Q: What does RPBE-D3//r2SCAN+rVV10 give for SnCl$_4$ adsorbed on OH-terminated amorphous HfO$_2$ (6.7 OH nm⁻²) (intact molecule, surface coverage 0.84 nm^-2) (remark: not checked against measurements; one small patch, and a learned potential made the glass)?
A: The E$_{ads}$ (negative for stable adsorption) is -1.56 eV.

Q: What does r²SCAN give for an N dangling bond (backed by two Si) near the interface of Si$_3$N$_4$ on the polar faces of GaN (4.8 Å into the amorphous Si3N4 from interface 2, the N face, (000-1), of GaN against Si3N4, total charge 0, reaction: N• + H2 → N-H + H) (remark: one path at one site in one model; only H's modes are counted; not checked against measurements)?
A: The ZPE(TS) − ZPE(initial state), H isotope is -0.089 eV, the zero-point correction to the forward migration or reaction barrier for ²H is -0.063 eV, the ΔE$_{ZPE}$,rev (H) is -0.040 eV, the zero-point correction to the reverse barrier with deuterium is -0.029 eV, the ZPE(final state) − ZPE(initial state), H isotope is -0.048 eV and the ΔE$_{ZPE}$ (reaction, D) is -0.034 eV.

Task: estimate the r²SCAN result for Pd$_2$Al$_3$ in P$\bar{3}$m1, No. 164 (remark: not checked against measurements).
Answer: E$_f$(Schottky) per formula unit, defects at infinite separation 8.07 eV, antisite defect pair formation energy in the dilute limit, without binding energy 3.02 eV, Pd Frenkel pair formation energy for well-separated defects 1.67 eV and Al Frenkel pair formation energy for well-separated defects 2.60 eV

Q: What does ωB97M-V/C-PCM//B3LYP-D4 give for the aqueous cleavage of the Si-O bond of Si(OH)2-O in the ring Si(OH)2O(SiH2O)2 (a cluster model of strained SiO2) by F⁻ (3 extra explicit H2O, [etchant] = 1 M, associative pathway) (remark: this method missed its lab check)?
A: The ΔG$_{RC}$ relative to isolated reactants (T = 25 °C) is 8.4 kJ/mol, the activation free energy from the separated reactants to the first transition state (Si–F bond formation) at 25 °C is 32.9 kJ/mol, the free energy of the adduct intermediate relative to the isolated reactants at 25 °C is 18.6 kJ/mol, the ΔG of TS2 vs. separated reactants (Si–O cleavage, 25 °C) is 37.8 kJ/mol and the ΔG of the product complex vs. separated reactants (25 °C) is 11.0 kJ/mol.